Simulation summary

1. CdTe3Zn2 in No. 186: PBEsol wavenumber of the lowest-lying optical phonon at the Brillouin zone centre (negative if imaginary) 21.32 cm⁻¹
2. CdI2-type tin diselenide, (0001)-plane biaxial strain: -1.5%: PBE+D3(BJ) wavenumber of the lowest-lying optical phonon at the Brillouin zone centre (negative if imaginary) 121.9 cm⁻¹
3. CuAu-ordered AlAs2Ga in No. 115, -1% axial strain in the [001] direction: PET-OMat-S (machine-learned potential) wavenumber of the lowest-lying optical phonon at the Brillouin zone centre (negative if imaginary) 85.22 cm⁻¹
4. HfLiZr2 in No. 25: MACE-MPA-0 (machine-learned potential) wavenumber of the lowest-lying optical phonon at the Brillouin zone centre (negative if imaginary) 33.80 cm⁻¹
5. BiI3 (bismuth triiodide), ultrathin sheet: PET-MAD-S 1.6 (machine-learned potential) wavenumber of the lowest-lying optical phonon at the Brillouin zone centre (negative if imaginary) 30.94 cm⁻¹
6. BrF2NSc2 in No. 187: PET-MAD-S 1.6 (machine-learned potential) wavenumber of the lowest-lying optical phonon at the Brillouin zone centre (negative if imaginary) -225.8 cm⁻¹
7. Al3In2N6Sc in No. 156: MACE-MPA-0 (machine-learned potential) wavenumber of the lowest-lying optical phonon at the Brillouin zone centre (negative if imaginary) 46.37 cm⁻¹
8. InN in F-43m, +1.5% uniaxial strain along [110]: GFN1-xTB (tight binding) wavenumber of the lowest-lying optical phonon at the Brillouin zone centre (negative if imaginary) 420.2 cm⁻¹
9. AgHg2N in P4/mmm: SevenNet-0 (machine-learned potential) wavenumber of the lowest-lying optical phonon at the Brillouin zone centre (negative if imaginary) -226.1 cm⁻¹
10. Sb4SrTaZn4 in No. 10: MACE-MPA-0 (machine-learned potential) wavenumber of the lowest-lying optical phonon at the Brillouin zone centre (negative if imaginary) 21.22 cm⁻¹
11. HfZrO4 (HZO) in No. 115, (001)-plane biaxial strain: -1%: PBEsol wavenumber of the lowest-lying optical phonon at the Brillouin zone centre (negative if imaginary) 114.9 cm⁻¹, mean electronic dielectric constant ε∞ 5.358
12. GaInSe2 in No. 23: RPBE wavenumber of the lowest-lying optical phonon at the Brillouin zone centre (negative if imaginary) -37.76 cm⁻¹
13. P2Te in No. 194: PBE wavenumber of the lowest-lying optical phonon at the Brillouin zone centre (negative if imaginary) -94.24 cm⁻¹
14. O8SiTiZr2 in No. 82: rigid-ion Morse (force field) wavenumber of the lowest-lying optical phonon at the Brillouin zone centre (negative if imaginary) 140.0 cm⁻¹
15. cubic potassium bismuthide, [110] axis strained by +2%, remaining dimensions unchanged: rev-vdW-DF2 wavenumber of the lowest-lying optical phonon at the Brillouin zone centre (negative if imaginary) 50.01 cm⁻¹
16. GaInN2 in No. 156, (0001) biaxial strain, ε∥ = +1.5%, ε⊥ = 0: GFN1-xTB (tight binding) wavenumber of the lowest-lying optical phonon at the Brillouin zone centre (negative if imaginary) 79.67 cm⁻¹
17. FeGa2Se4 in No. 121: PET-OMat-S (machine-learned potential) wavenumber of the lowest-lying optical phonon at the Brillouin zone centre (negative if imaginary) 75.58 cm⁻¹
18. AlN (aluminum nitride) in No. 225, under +2.4% shear between [001] and [110]: PBEsol (remark: doubtful: differences from other cells or methods may come from unequal k-meshes, smearings or other settings) wavenumber of the lowest-lying optical phonon at the Brillouin zone centre (negative if imaginary) 463.1 cm⁻¹
19. HfS2, sheet: PBEsol wavenumber of the lowest-lying optical phonon at the Brillouin zone centre (negative if imaginary) 155.9 cm⁻¹
20. CoNiSi2Ta2 in No. 160: PET-OMat-S (machine-learned potential) wavenumber of the lowest-lying optical phonon at the Brillouin zone centre (negative if imaginary) 105.2 cm⁻¹
21. GeN3P in No. 38: PBE+D3(BJ) wavenumber of the lowest-lying optical phonon at the Brillouin zone centre (negative if imaginary) -79.95 cm⁻¹
22. AlVS4 in Cmmm: SevenNet-0 (machine-learned potential) wavenumber of the lowest-lying optical phonon at the Brillouin zone centre (negative if imaginary) -126.2 cm⁻¹
23. layered LiCoO2 in R-3m: optB88-vdW wavenumber of the lowest-lying optical phonon at the Brillouin zone centre (negative if imaginary) 243.9 cm⁻¹
24. PbS2Sn in No. 123: PBE wavenumber of the lowest-lying optical phonon at the Brillouin zone centre (negative if imaginary) -88.69 cm⁻¹